Crystal & Symmetry & Case & Method & Remark & Result \\
\hline
triclinic C$_{16}$H$_{22}$Br$_{6}$F$_{2}$P$_{2}$Sn & P$\bar{1}$ & - & vdW-DF2 & doubtful & directionally averaged hole effective mass (harmonic mean) 2.349 m0 \\
trigonal CaNaSbCl$_{6}$ & P312 & - & GGA-PBEsol & - & directionally averaged hole effective mass (harmonic mean) 1.566 m0 \\
triclinic C$_{18}$H$_{10}$Cl$_{2}$O$_{2}$S$_{2}$ & P$\bar{1}$ & at 3 GPa & mBJ & doubtful & directionally averaged hole effective mass (harmonic mean) 4.648 m0 \\
tetragonal AuCsSe$_{2}$ & P4/mbm & - & TASK & doubtful & directionally averaged hole effective mass (harmonic mean) 1.333 m0 \\
Ba2Au4Sn2SeS5Te2 & P1 & on the lattice of Ba2Ag4Sn2SeS5Te2 & HLE16 & - & directionally averaged hole effective mass (harmonic mean) 0.687 m0 \\
orthorhombic C$_{2}$H$_{3}$P & Cmc2$_{1}$ & on the lattice of C2H3As & r2SCAN+D3(BJ) & - & directionally averaged hole effective mass (harmonic mean) 2.408 m0 \\
Mg2Cd2S3Se & Pmm2 & - & GGA-PBEsol & doubtful & directionally averaged hole effective mass (harmonic mean) 0.444 m0 \\
cubic carbon dioxide & Pa$\bar{3}$ & - & HSEsol & doubtful & directionally averaged hole effective mass (harmonic mean) 5.106 m0 \\
trigonal ThNa$_{2}$Sb$_{2}$ & P$\bar{3}$m1 & - & r²SCAN & doubtful & directionally averaged hole effective mass (harmonic mean) 0.414 m0 \\
NaBaP & F-43m & - & r²SCAN & doubtful & directionally averaged hole effective mass (harmonic mean) 1.454 m0 \\
trigonal ordered Cs$_{1.5}$Na$_{1.5}$Sb & P3m1 & - & SG4 & doubtful: the gap is so narrow that the bands may be inverted & directionally averaged hole effective mass (harmonic mean) 2.465 m0 \\
monoclinic C$_{16}$H$_{12}$Te$_{2}$ & P2$_{1}$/c & - & r2SCAN+rVV10 & - & directionally averaged hole effective mass (harmonic mean) 2.898 m0 \\
tetragonal Ga$_{2}$Se$_{2}$Te & I4$_{1}$md & +1.5% biaxial strain in the (001) plane & GGA-PBEsol & - & directionally averaged hole effective mass (harmonic mean) 0.397 m0; energy relative to the unstrained structure 2.061 meV per atom; average in-plane stress (tensile positive) 0.854 GPa \\
triclinic C$_{6}$H$_{6}$AlIO$_{2}$ & P$\bar{1}$ & - & rev-vdW-DF2 & doubtful & directionally averaged hole effective mass (harmonic mean) 2.610 m0 \\
monoclinic GaAl$_{3}$NPAs$_{2}$ & Cm & - & GGA-PBEsol & doubtful & directionally averaged hole effective mass (harmonic mean) 0.267 m0 \\
rhombohedral Al$_{5}$B$_{2}$P$_{2}$As$_{5}$ & R3m & +1% biaxial strain in the (0001) plane & GGA-PBEsol & doubtful: the gap is so narrow that the bands may be inverted & directionally averaged hole effective mass (harmonic mean) 0.269 m0 \\
Ba3SnS4 & P4/mmm & - & mBJ & - & directionally averaged hole effective mass (harmonic mean) 0.292 m0 \\
tetragonal mercury(I) iodide & I4/mmm & at 2 GPa & r2SCAN+D3(BJ) & - & directionally averaged hole effective mass (harmonic mean) 0.410 m0 \\
C4H7N3Te2 & P21/c & - & rMS-RPBEl & doubtful: the cells may differ in a second way, such as a distortion that only some of them made, so their differences needn't come from the stated change & directionally averaged hole effective mass (harmonic mean) 1.030 m0 \\
monoclinic C$_{18}$H$_{14}$N$_{2}$S$_{4}$ & P2$_{1}$/c & -1% biaxial strain in the (100) plane & vdW-DF-C09 & doubtful & directionally averaged hole effective mass (harmonic mean) 4.059 m0 \\
orthorhombic In$_{2}$Sc$_{3}$YN$_{6}$ & Amm2 & -2.4% biaxial strain in the (001) plane & rSCAN & - & directionally averaged hole effective mass (harmonic mean) 0.609 m0; energy relative to the unstrained structure 17.40 meV per atom; average in-plane stress (tensile positive) -9.625 GPa \\
triclinic C$_{8}$H$_{10}$N$_{14}$O$_{4}$ & P$\bar{1}$ & +2% biaxial strain in the (001) plane & r2SCAN+D4 & - & directionally averaged hole effective mass (harmonic mean) 2.075 m0 \\
Zn2STe & I-42d & - & GGA-PBEsol & - & directionally averaged hole effective mass (harmonic mean) 0.288 m0; G$_{H}$ 28.74 GPa; Young's modulus (Voigt–Reuss–Hill average) 74.80 GPa; elastic stiffness c11 87.04 GPa; elastic stiffness c12 49.67 GPa \\
VBO3 & R-3 & - & r²SCAN & not the ground state; doubtful & directionally averaged hole effective mass (harmonic mean) 3.776 m0 \\